Computed values

Formula & Space group & System & Theory & Remark & Lowest principal value of the elastic dipole (positive if it expands the crystal) (charge +2, Fermi level at the valence band top) [eV] & Middle principal value of the elastic dipole (positive if it expands the crystal) (charge +2, Fermi level at the valence band top) [eV] & Highest principal value of the elastic dipole (positive if it expands the crystal) (charge +2, Fermi level at the valence band top) [eV] \\
\hline
alpha-quartz SiO2 & P3221 & Sn on Si's site next to interstitial O, in its lowest form at each charge & DFT-r2SCAN & the supercell may bias an open shell's anisotropy; not checked against measurements & -1.2 & 5.7 & 8.0 \\